First-principles data

When the transition state of the gas-phase addition OsO4 + NH3 → OsO3(NH2)(OH) (singlet path) is calculated with ωB97X-D3(BJ), the magnitude of the imaginary frequency is 1056 cm-1 and the total Hirshfeld charge on the first reactant's atoms is -0.06 e.